First-principles data

DFT-r2SCAN gives rhombohedral Ca2PdAl3 (space group No. 166) an ε1 at 633 nm of -9.5 and an imaginary dielectric function ε2(633 nm) of 15.

r2SCAN+rVV10 predicts that IrHCl6 (space group C2/m) has a plasma energy ħω_p of 0.45 eV, a Fermi velocity vF (rms) of 0.65 ×10⁵ m/s, a ρ0 × λ of 161 ×10⁻¹⁶ Ω m², a lowest plasma frequency ωp of 0.33 eV, a highest plasma frequency ωp in any direction of 0.51 eV and a resistivity scaling figure of merit ρλ for the best axis of 128 ×10⁻¹⁶ Ω m².

DFT-r2SCAN gives hexagonal Mn4AuC2As (space group No. 187) a V/N of 11.8 Å³ per atom.

DFT-r2SCAN predicts that tetragonal TaMn2FeC (space group No. 123) has a reflectance at a wavelength of 450 nm of 54 %, a reflectance at a wavelength of 550 nm of 57 %, a reflectance at a wavelength of 633 nm of 54 % and a reflectance at a wavelength of 650 nm of 54 %.

DFT-r2SCAN predicts that tetragonal Rb2CuCl4·2H2O (space group No. 136) has a Js of 0.050 T.

DFT-r2SCAN predicts that triclinic RhSi4P4 (space group No. 1) has a Bader partial charge averaged over Rh sites of -0.58 e, a Bader partial charge averaged over Si sites of 1.63 e and a Bader partial charge averaged over P sites of -1.49 e.

r2SCAN+rVV10 predicts that LiSrBi (space group Pnma) has a conduction-band effective mass along b of 0.20 m0, an electron effective mass along a of 0.93 m0 and an electron mass parallel to the c-axis of 1.1 m0.

r2SCAN+rVV10 shifted to the HSE06 gap predicts that Hg2SnSe4 (space group I-42m) has a RI at 589 nm (polarization ⊥ c) of 3.15 and a refractive index along the c axis at 589 nm of 3.31.